- Lu10Mn13C18 in I-43m, No. 217, double counting: fixed, kelvin: 600: PBEsol+DMFT at 600 K with a fixed double counting share of the density of states projected onto magnetic ions at the poorer gap edge in dynamical mean-field theory (0 if there is no gap or a wide band sets it) 0.0 %, average long-lived magnetic moment of the Mn atoms from DMFT 0.6 Bohr magnetons
- Ba2BiIrO6 in R-3, No. 148: PBE magnetization M 0.20 μ_B/atom
- NaLiO in P4/nmm, No. 129: G0W0@r2SCAN, before the exciton calculated G₀W₀ quasiparticle gap (excitonic effects neglected) 6.72 eV
- Na2FeIO6 in R3: r²SCAN enthalpy of formation -1.25 eV per atom